Formula	Symmetry	Theory	Result
MoNi2B	Pnma, No. 62	r2SCAN	calculated density 9.06 g/cm3; energy above the lowest-energy combination of other phases 90 meV/atom; E_coh 5.51 eV atom⁻¹; density of states at the Fermi level 0.88 per eV per atom
Zn3BeTe4	I-42m, No. 121	r2SCAN+rVV10	E_form -0.51 eV atom⁻¹
Ge2P2S6	P2_1/c, No. 14	r2SCAN+D4	wavenumber of the lowest optical phonon at the Γ point 55 1/cm; highest Γ-point phonon frequency including LO–TO splitting 616 1/cm; smallest principal static dielectric constant 7.45
Y2SiI	P-3m1	r2SCAN	E_form -0.96 eV atom⁻¹